Computed values

We ran hybrid DFT (HSE06) on P-AlTi3C (under biaxial strain of +1.2% in the (001) plane) and found that its calculated band gap is 0.0 eV.
We ran PET-MAD-S 1.6 (machine-learned potential) on Ga2Zn2Pt2Mg (No. 166) and found that its formation enthalpy is -0.6 eV per atom.
When Mo3Ta (No. 225) is calculated with WC (remark: without LO-TO splitting), the highest phonon wavenumber at q = 0 (without LO–TO splitting) is 235 cm-1.
We ran SevenNet-0 (machine-learned potential) on Ga4Ir2Sc (No. 166) and found that its lowest zone-center optical phonon frequency (negative if imaginary) is 53.61 cm-1.
When BaSrSb2O4Cl2 (Amm2) is calculated with GAM, the m_h* (harmonic average over directions) is 3.001 m₀, the G_H is 17.09 GPa, the E_VRH is 45.06 GPa, the highest Γ-point phonon frequency of the simulation cell is 563.8 cm-1, the enthalpy of mixing ΔH_mix from the Cmcm end members SrSbO2Cl and BaSbO2Cl is 3.313 meV atom⁻¹ and the polycrystalline Poisson's ratio ν (Hill average) is 0.318.
We ran PBEsol+D3 on SnCsP (No. 160) and found that its average volume per atom is 31 Å^3/atom.
We ran DD-RSH-CAM on P4Se3 (Pnma) and found that its calculated band gap is 2.8 eV.
We ran hybrid DFT (HSE06) on InB3P2Sb2 (P-4m2) and found that its lowest zone-center optical phonon frequency (negative if imaginary) is 77.98 cm-1.
When Al2InAu3 (No. 123) is calculated with PET-OMat-S (machine-learned potential) (remark: doubtful: it relaxed to a cell whose proportions differ from the given one's by over 8%), the average volume per atom is 18 Å^3/atom.
We ran PBEsol+DMFT on Co4Fe3Ge (No. 123) (at 4 GPa) and found that its largest screened d-shell local moment in the paramagnetic phase is 2.516 μB and its largest instantaneous d-shell moment m_inst is 2.741 μB.
We ran SevenNet-0 (machine-learned potential) on Ba4Au (Pm-3m) and found that its polycrystalline P-wave velocity is 2.588 km/s, its polycrystalline transverse sound velocity is 1.213 km/s and its Θ_D (elastic) is 106.3 K.
When NbFePb2O6 (No. 123) is calculated with DFT (r2SCAN), the lowest zone-center optical phonon frequency (negative if imaginary) is -152.1 cm-1.